K4Ge(P2S6)2 [C2/c] by HSE -> computed energy gap 3.16 eV; vs lab value: K4Ge(P2S6)2 (monoclinic): band gap 3.0 eV (single crystal)
Ag4Al5 [C2/m] by r²SCAN -> Ag–Al nearest-neighbor distance 2.73 angstrom, d_NN(Al–Al) 2.81 angstrom
LaY2Ir7Cu2 [R-3m] by r²SCAN -> electric field gradient V_zz at La 5.91 ×10²¹ V/m², asymmetry parameter of the electric field gradient at La 0.00, La quadrupolar coupling magnitude 29.5 MHz, maximum lanthanum nuclear quadrupole resonance (NQR) frequency 6.31 MHz, electric field gradient V_zz at Y 0.60 ×10²¹ V/m², asymmetry parameter of the electric field gradient at Y 0.00
MoO3 [Cmcm] by r²SCAN -> energy separation ΔE to the next valence band 0.03 eV
CeCu3Mn4O12 [Im-3] by r2SCAN+U -> average partial charge on cerium by Bader partitioning 2.37 e, average partial charge on copper by Bader partitioning 1.19 e, average partial charge on manganese by Bader partitioning 1.92 e, average partial charge on oxygen by Bader partitioning -1.14 e
RbLiCaBr4 [P2_1/m] by r2SCAN+rVV10 -> E_hull 51 meV/atom, E_coh 3.54 eV/atom, density ρ 3.53 g/cm³
CaAu2Sb2 [P2_1/m] by r2SCAN+rVV10 -> intensity reflection coefficient at 450 nm 53 %, intensity reflection coefficient at 550 nm 52 %, intensity reflection coefficient at 633 nm 53 %, intensity reflection coefficient at 650 nm 53 %
NaBiB2O5 [C2] by r2SCAN shifted to the HSE06 gap+SOC -> refractive index in the long-wavelength limit 1.79, electronic part of the relative permittivity (ε_el) 3.22, refractive index at 589 nm 1.83, birefringence Δn at long wavelengths 0.126, optical anisotropy Δn (589 nm) 0.142, Abbe's number 29